Task: estimate the r2SCAN with HSE06 band edges result for Eu substituting for Sr (EuSr) in monoclinic SrGa2O4 (P21) (Wyckoff position 2a (0.2, 0, 0.04)).
Answer: trap level Et − Ev (+1/0) 2.97 eV and trap depth Ec − Et (+1/0) 1.84 eV

Q: What does r2SCAN meta-GGA give for a (0001) slab of hexagonal Zr2Ta3Ir (P63/mmc) (terminated by a half layer of Ir over Zr)?
A: The mean in-plane tensile surface stress is 2.4 N/m.

Task: estimate the HSE06 hybrid DFT result for Sb migration by the interstitial mechanism in GaN (wurtzite, charge -1) (remark: In r2SCAN a form with the displaced host atom further from the guest, or the host further rearranged, lies up to 0.3 eV below the lowest compact form; this method missed its lab check).
Answer: migration energy within the (0 0 1) plane 2.31 eV

Q: What does HSE06 hybrid DFT give for Al on Hf's site next to Ti on Hf's site in HfO2 (Pca21) (remark: Al_Hf–Ti_Hf(-8) may not be converged; some electrons of Al_Hf–Ti_Hf(-8) may be the host's own)?
A: The total magnetic moment in charge state -8 is 1 μ_B.

Task: estimate the DD-RSH-CAM result for Li on Mg's site in Mg3BN3 (P4/mmm) (site 2h at 0.5 0.5 0.26) (remark: further charges may be stable).
Answer: trap level Et − Ev (0/−1) 0.89 eV and trap depth Ec − Et (0/−1) 0.98 eV

Q: What does r2SCAN meta-GGA give for a (211) slab of tetragonal Mg2ZnN2 (I4/mmm) (terminated by Mg over N, from the bulk band edges)?
A: The electron affinity (EA) is 3.41 eV.

Q: What does r2SCAN+rVV10 give for orthorhombic Sn2(BF4)F3 (Pnma)?
A: The calculated band gap is 4.72 eV.

Task: estimate the r2SCAN+rVV10 with HSE06 band edges result for Tb on the Pt site in PtOF2 (No. 29) (reservoirs: phases into which the host would decompose) (remark: further charges may be stable).
Answer: formation energy at the VBM for charge state -1 4.66 eV

Q: What does r2SCAN with HSE06 band edges give for N substituting for O (NO) in alpha-Bi2O3 (site multiplicity 4, Wyckoff letter e, coordinates 0.28 0.2 0.21)?
A: The ZPL energy for electron capture by the 0 charge state is 2.41 eV, the lattice relaxation energy for electron capture by the 0 charge state is 0.66 eV, the mean energy of the phonons coupled to electron capture by a center of charge 0 is 46 meV, the Huang–Rhys factor (lower bound) for electron capture in the 0 charge state is 14.3, the classical ΔEb for nonradiative electron capture at charge 0 is 1.17 eV and the emission peak energy for radiative electron capture in charge state 0 is 1.75 eV.

Task: estimate the r2SCAN+rVV10 result for trigonal TlAcI (P-3m1).
Answer: V/N 39.5 Å³ per atom

Task: estimate the r2SCAN meta-GGA result for the (104) surface of Ir4Ge5 (P-4c2) (ending in Ge over 2 Ge, from the bulk band edges).
Answer: electron affinity (EA) 4.37 eV

Q: What does r2SCAN meta-GGA give for the (110) surface of half-Heusler ScNiBi (F-43m) (ending in ScNiBi over ScNiBi)?
A: The E_surf is 1.28 J/m².